Calculated properties

Within rev-vdW-DF2, Ag₂TiBr₆ (#12) is found to have a formation energy of -0.77 eV/atom. Within r2SCAN+U+rVV10, Mn₃Cl₅F (#2) is found to have a mean atomic volume of 20.4 A^3/atom.